| Compound | Symmetry | Method | Result |
|---|---|---|---|
| rhombohedral BiLa3S6 | R-3 | hybrid DFT (HSE06) | calculated least direct gap 3.21 eV; calculated band gap with spin-orbit coupling 2.33 eV; calculated least direct gap with spin-orbit coupling 2.50 eV |
| CuPtS2 | Pmna | DFT (r2SCAN) | unscreened plasma energy of free electrons 2.78 eV; least unscreened plasma energy over polarisations 2.37 eV; lowest plasmon 0.84 eV; width of clear window above plasmon 0.00 eV; sunlight absorbed by an opaque piece 66 %; daylight through a 10 nm film 38 % |